Computed values

[linear response in r2SCAN] RbCrN2 in #227, spin-orbit: if heavy: r2SCAN electron-phonon coupling constant λ including any spin-orbit correction = 0.55